First-principles data

| compound | space group | theory | electronic permittivity | lowest optical vibration at Γ [cm⁻¹] | highest vibration at Γ, with the longitudinal shift [cm⁻¹] |
|---|---|---|---|---|---|
| LuCdF5 | P21/c | PBE0 | 2.47 | 51 | 512 |